First-principles data

Compound & System & Functional & Si–P distance to the leaving group [Å] \\
\hline
first intermediate in the aqueous cleavage of the Si-P bond of Si(OH)3-PH2 (a cluster model of phosphorus-doped silicon) by water & 3 further explicit waters, in pure water, associative path; at this point: adduct & B3LYP-D4/C-PCM & 2.278 \\